Computed values

formula & space group & case & method & remark & result \\
\hline
ordered Hf$_{0.75}$Ti$_{0.25}$Fe$_2$ & R3m & +1.5% biaxial strain parallel to (10-10) & PBEsol & doubtful & cell volume per atom 13.5 Å^3/atom \\
TeAsBr & P3m1 & - & rev-vdW-DF2 & - & cell volume per atom 28.7 Å^3/atom \\
Mg3ZnSTe3 & R3m & - & PET-OMat-S (machine-learned potential) & - & frequency of the lowest Γ-point optical mode (negative values denote imaginary frequencies) 55.69 cm^-1 \\
GaScO3 & R3m & - & rev-vdW-DF2 & - & CBM effective mass 0.27 m_e \\
Ti$_2$W$_5$ & C2/m & - & PBEsol & without LO-TO splitting & ω$_{max}$(Γ) 291 cm^-1 \\
Rb$_2$PbBr$_2$I$_2$ & I4/mmm & - & LDA (VWN) & - & harmonic mean of the directional hole effective masses 0.335 m_e \\
CsHgScCl$_6$ & P312 & - & PBEsol & - & arithmetic mean of the Voigt and Reuss shear moduli 4.48 GPa; E$_{VRH}$ 12.27 GPa; c$_{11}$ 28.38 GPa; c$_{12}$ 17.27 GPa; c$_{13}$ 11.61 GPa \\
Y$_3$Ni$_2$Au$_3$ & P-62m & - & r2SCAN & - & density of electronic states g(E) within roughly 0.2 eV on either side of the Fermi level 0.670 states/eV per atom \\